Calculated properties

According to HSE06 hybrid DFT, CaSnS2 (P4/nmm) (started as Pmn21) has an energy relative to the P21/m phase of 0.00 meV/atom.